1. Sm-substituted m-phase Hf₀.₅Zr₀.₅O₂ (P21/c) with a Sm cation fraction of 12.5% and a compensating O-vacancy fraction of 3.12%, zero external stress, random alloy modelled by one Hf₁₄Zr₁₄Sm₄O₆₂ SQS: r2SCAN+rVV10 Sm effective coordination number 6.7, mean bond distance of Sm to its bonded neighbours 2.332 Å, Hf effective coordination number 6.5, mean bond distance of Hf to its bonded neighbours 2.121 Å, Zr effective coordination number 6.5, mean bond distance of Zr to its bonded neighbours 2.139 Å
2. Sm-doped, O-deficient tetragonal ZrO₂ (P42/nmc) with Sm on 18.8% of cation sites and compensating vacancies on 4.69% of O sites, zero external stress, random alloy modelled by one Zr₂₆Sm₆O₆₁ SQS: r2SCAN+rVV10 (remark: the tetragonal cell is distorted, and is tetragonal only on average; nearer to cubic than to tetragonal) Sm effective coordination number 7.8, mean bond distance of Sm to its bonded neighbours 2.372 Å, Zr effective coordination number 6.6, mean bond distance of Zr to its bonded neighbours 2.155 Å, O effective coordination number 3.5, mean bond distance of O to its bonded neighbours 2.183 Å
3. Sm-substituted m-phase ZrO₂ (P21/c) with a Sm cation fraction of 12.5% and a compensating O-vacancy fraction of 3.12%, zero external stress, random alloy modelled by one Zr₂₈Sm₄O₆₂ SQS: r2SCAN+rVV10 Sm effective coordination number 6.7, mean bond distance of Sm to its bonded neighbours 2.335 Å, Zr effective coordination number 6.5, mean bond distance of Zr to its bonded neighbours 2.137 Å, O effective coordination number 3.3, mean bond distance of O to its bonded neighbours 2.152 Å
4. antipolar orthorhombic (Pbca) Hf₀.₅Zr₀.₅O₂ doped with 6.25 cat.% Sm, charge-compensated by oxygen vacancies on 1.56% of the O sites, zero external stress, random alloy modelled by one Hf₁₅Zr₁₅Sm₂O₆₃ SQS: r2SCAN+rVV10 Sm effective coordination number 6.4, mean bond distance of Sm to its bonded neighbours 2.316 Å, Hf effective coordination number 6.8, mean bond distance of Hf to its bonded neighbours 2.134 Å, Zr effective coordination number 6.7, mean bond distance of Zr to its bonded neighbours 2.146 Å
5. Sm-substituted m-phase HfO₂ (P21/c) with a Sm cation fraction of 12.5% and a compensating O-vacancy fraction of 3.12%, zero external stress, random alloy modelled by one Hf₂₈Sm₄O₆₂ SQS: r2SCAN+rVV10 Sm effective coordination number 6.6, mean bond distance of Sm to its bonded neighbours 2.329 Å, Hf effective coordination number 6.5, mean bond distance of Hf to its bonded neighbours 2.122 Å, O effective coordination number 3.3, mean bond distance of O to its bonded neighbours 2.136 Å